Computed values

formula  space group  functional  remark  hole effective mass mh* harmonically averaged over directions [m_e]
potassium barium antimonide KBaSb  #216  LDA  doubtful  1.047
cadmium tantalum niobium oxide Cd2TaNbO7  #8  mBJ  doubtful  2.250
sodium silver carbide NaAgC2  #123  MS2  -  0.946
Tl2BeGeTe4  #121  r²SCAN+SOC  -  0.530